Calculated properties

compound, space group, system, measured, theory, result
CsFe4KO7, P6_3mc, -, -, r2SCAN, formation energy -1.71 eV/atom
CdF5Ni, C2/c, -, -, HSE06, net magnetic moment 0.00 μB/atom
Ce2InNi2, P4/mbm, -, -, r2SCAN, volume 20.3 Å³/atom
InRbSe6Sn2, P1, -, -, HSE06, calculated band gap 2.08 eV
BaFeTeO6, C2, bands: r2scan, -, r2SCAN, width W of the frontier d bands 2.78 eV; strongest hopping in the frontier d bands 0.110 eV; spread of the frontier d orbitals' levels 2.22 eV
AsCs2O5V, Pma2, -, -, GW (G0W0@HSE06), calculated band gap 4.49 eV
Ba3S4Zn, I-43m, -, -, r2SCAN, net magnetic moment 0.00 μB/atom
BaGa2As2O7, R32, -, -, HSE06, calculated least direct gap 5.55 eV
F6Na3Y, P2_1/c, -, -, PBE, volume 15.0 Å³/atom
Cs2F6MoNa, Fm-3m, -, -, PBE+U, static dielectric constant 7.4
F5PbTl3, I4, -, -, r2SCAN+rVV10, formation energy -2.03 eV/atom
Li3S4Sb, P-43m, -, -, PBE, volume 29.5 Å³/atom
FeNa2O3, Cc, -, -, r2SCAN+U, density 3.38 g/cm³; energy above competing phases 46 meV/atom
As2BaHgMg, P3m1, -, -, r2SCAN+rVV10, calculated band gap 0.00 eV
MoNi6Sc, Pmm2, -, -, r2SCAN, bulk modulus 201 GPa
tetragonal BiOCl, P4/nmm, -, formation enthalpy -87.3 kcal/mol (298 K), HSE06+D3, formation energy -1.35 eV/atom
HfIrAl, Pnma, -, -, r2SCAN, volume 17.0 Å³/atom
AlGe2Sc2, P4/mbm, -, -, r2SCAN, calculated band gap 0.00 eV
Cu5Na2S5, P6_3/mmc, -, -, r2SCAN, formation energy -0.56 eV/atom
AuBrI2, P2_1/c, -, -, r2SCAN+D4, volume 36.6 Å³/atom
K2NbO6Ru, P4/mmm, -, -, r2SCAN, density 5.00 g/cm³; energy above competing phases 23 meV/atom; cohesive energy 5.22 eV/atom
CuMnO3, P-1, -, -, PBE, net magnetic moment 0.40 μB/atom
Tl2MgO2, P-3m1, -, -, HSE06, calculated band gap 1.57 eV
KN6Os, R-3, -, -, r2SCAN+rVV10, cohesive energy 4.58 eV/atom
Fe4K3S6, C2/m, -, -, PBEsol, density 3.42 g/cm³; states at Fermi level 0.73 per eV per atom
BaMg5Sb4, I-4m2, -, -, HSEsol, calculated band gap 1.15 eV
AuUTe, P4/nmm, -, -, PBE, volume 26.2 Å³/atom
Cu2NiSb2Zn, Pmm2, -, -, r2SCAN, density 8.34 g/cm³; cohesive energy 3.23 eV/atom; states at Fermi level 0.301 per eV per atom
AgHgO4V, Fdd2, -, -, r2SCAN+U, net magnetic moment 0.00 μB/atom
FeO7SbY2, Imma, -, -, r2SCAN+U, volume 12.2 Å³/atom
In3Lu3Rh2Sn, P-6, -, -, PBE, calculated band gap 0.00 eV
CoLi2S2, Fdd2, -, -, r2SCAN, formation energy -1.05 eV/atom